Simulation summary

## monoclinic HfO2, Re_Hf, μ_tot(q = 0) = 3 μB, μ_tot(q = -1) = 2 μB
HISS results
remark: such barriers missed their lab check, and real ones can be far lower
classical electron trapping barrier from configuration-coordinate potential energy curves, defect charge 0 before capture: 0.05 eV
Marcus activation energy for electron capture by the defect in charge state 0: 0.04 eV